DFT results

Q: What does hybrid DFT (HSE06) give for the Ga(Si)–V(C) complex in 4H-silicon carbide (most stable geometry for each charge state) (remark: not checked against measurements)?
A: The thermodynamic transition level ε(0/-1) relative to the valence band maximum at a hydrostatic volumetric strain of -1.5% is 2.489 eV, the thermodynamic transition level ε(0/-1) relative to the valence band maximum at a hydrostatic volumetric strain of +1.5% is 2.509 eV, the (0/-1) charge transition level above the VBM at -2% biaxial strain in the (001) plane is 2.476 eV, the (0/-1) charge transition level above the VBM at +2% biaxial strain in the (001) plane is 2.231 eV, the defect level E(0/-1) − Ev in the most stable orientation, uniaxially stressed along [100] to -1% strain is 2.402 eV and the defect level E(0/-1) − Ev in the most stable orientation, uniaxially stressed along [100] to +1% strain is 2.375 eV.

Q: What does hybrid DFT (HSE06) give for C on Al's site next to Mg on Al's site in alpha-Al2O3 (space group R-3c) (in its lowest form at each charge) (remark: the supercell may bias an open shell's anisotropy; not checked against measurements)?
A: The thermodynamic transition level ε(0/-1) relative to the valence band maximum at a hydrostatic volumetric strain of -1.5% is 5.153 eV, the thermodynamic transition level ε(0/-1) relative to the valence band maximum at a hydrostatic volumetric strain of +1.5% is 5.234 eV, the (0/-1) charge transition level above the VBM at -2% biaxial strain in the (001) plane is 4.979 eV, the (0/-1) charge transition level above the VBM at +2% biaxial strain in the (001) plane is 5.200 eV, the defect level E(0/-1) − Ev in the most stable orientation, uniaxially stressed along [100] to -1% strain is 5.147 eV and the defect level E(0/-1) − Ev in the most stable orientation, uniaxially stressed along [100] to +1% strain is 5.198 eV.